Calculated properties

We ran rev-vdW-DF2 on the surface reaction NH3* + O* ⟶ NH2* + OH* on the Mo(111) slab (remark: not checked against measurements) and found that its reaction energy E_rxn, non-interacting separate adsorbates is -0.07 eV.